Calculated properties

We ran rev-vdW-DF2 on Mo4Se5S3 (Cm) (uniaxial [010] strain of +0.5%) and found that its mean atomic volume is 19.6 A^3/atom. When Mg2AgCd (Fm-3m) (uniaxial [111] strain of +1%) is calculated with PBE+D4, the electronic DOS in a window of about ±0.2 eV centered on the Fermi energy is 0.275 states/eV per atom and the ⟨v_F⟩ is 12.62 10⁵ m/s.